* W5GeSi9 in I4mm, Nb substituting for W (site 1 of 5), 20% Nb: rev-vdW-DF2 density of states within about 0.4 eV of the Fermi level 0.194 states/eV per atom